| Formula | System | Functional | Remark | Height of the +1/0 charge-state transition level above the valence band maximum of monoclinic ZrO₂ [eV] |
|---|---|---|---|---|
| interstitial-type H defect near the interface of a monoclinic ZrO₂(001) layer on non-crystalline SiO₂ | 6.8 Å inside a-SiO₂ from interface 2, coordinated by 1 O (q = +1) or 1 Si (q = -1) | r2SCAN | one site in one model; a metastable level in HSE06; its depth differs with its charge; the same calculation in HSE06 missed its lab check | 4.08 |